SiH₂Cl₂* → SiH₂Cl* + Cl* on Co/Si-terminated CoSi(100) with 4.3 preadsorbed PF₃ per nm² (1.17 nm² cell) was studied in rev-vdW-DF2 (remark: the barrier may be too low, as DFT didn't follow the whole path), where its Cl-Si distance in the transition state (breaking bond) equals 2.95 Å, its magnitude of the transition state's imaginary frequency (rigid slab) equals 53 cm-1, its net Bader charge on the adsorbate in the transition state equals -0.41 e and its zero-point correction to the forward barrier equals -0.03 eV.